According to r²SCAN, CuF7Sn [Imma, #74] has a crystallographic density D_x of 4.02 g cm⁻³ and a cohesive energy of 3.65 eV/atom.

At the r²SCAN+rVV10 level, Ni4RbS4 [Cmmm, #65] (remark: the magnetic order is undecided) shows a maximum local magnetic moment of 1.07 μ_B, a saturation magnetisation μ_0M_s of 0.00 T, a spin polarization ratio at the Fermi energy (absolute value) of 0.0 % and an energy advantage of parallel spin alignment over the best alternative arrangement of -3 meV per magnetic atom.

According to r²SCAN, CsRh4Zn2Si2 [P4/mmm] has a crystallographic density D_x of 6.93 g cm⁻³, a cohesive energy of 4.31 eV/atom and a density of states at the Fermi level of 0.212 per eV per atom.

At the r²SCAN+U level, CsV2O5 [P4/n] (remark: the magnetic order is undecided) shows a maximum local magnetic moment of 0.66 μ_B, a saturation magnetisation μ_0M_s of 0.00 T and an energy advantage of parallel spin alignment over the best alternative arrangement of 0.0 meV per magnetic atom.

At the PBE level, DyCuGe [P63mc] shows a crystallographic density D_x of 8.68 g cm⁻³, a decomposition energy (negative if stable) of -56 meV/atom and a density of states at the Fermi level of 0.17 per eV per atom.

According to r²SCAN, La2Fe2Si2N [C2/m] has a formation enthalpy of -0.8 eV/atom.

At the r²SCAN+U level, MnVF5 [C2/c] shows a maximum local magnetic moment of 4.20 μ_B, a saturation magnetisation μ_0M_s of 0.88 T and an energy advantage of parallel spin alignment over the best alternative arrangement of 0.5 meV per magnetic atom.

At the r²SCAN level, KPtTaTe3 [Cmcm, #63] shows a theoretical energy gap of 0.0 eV.